We ran r2SCAN on Y substituting for Hf (site 3 of 3) in Hf5RuZn4 in P4/mmm (10% Y) and found that its computed HOMO-LUMO energy gap ΔEHL is 0.000 eV.
When Ta2CrRu3 in R-3m is calculated with SevenNet-l3i5 (machine-learned potential), the shear modulus (VRH average) is 45.23 GPa, the Young's modulus (Voigt–Reuss–Hill average) is 127.0 GPa, the single-crystal elastic constant C11 is 261.6 GPa, the single-crystal elastic constant C12 is 182.8 GPa, the single-crystal elastic constant C13 is 192.1 GPa and the single-crystal elastic constant C33 is 365.1 GPa.
We ran OFR2 on Pb substituting for Mo in Ta3Mo2 in I4/mmm (1 in 10) (remark: doubtful: it includes the strain energy of another functional's geometry) and found that its substitutional energy is 1.67 eV.
We ran r2SCAN+rVV10 on scandium monosulfide (ScS) in P63/mmc and found that its DOS near EF (about ±0.4 eV) is 0.398 states/eV per atom.